Computed values

compound	space group	functional	remark	energy of formation [eV per atom]
LaRhSi2	Cmcm, orthorhombic	HSE06 hybrid DFT	doubtful: it includes the strain energy of another functional's geometry	-1.08